Computed values

## CuAu-I-type PtMn, W$_{\mathrm{Mn}}$, 1/16 substitution
PBEsol+DMFT results
remark: not the ground state
largest lasting moment of a d shell in the paramagnet: 3.872 μB
largest instantaneous moment of a d shell: 3.982 μB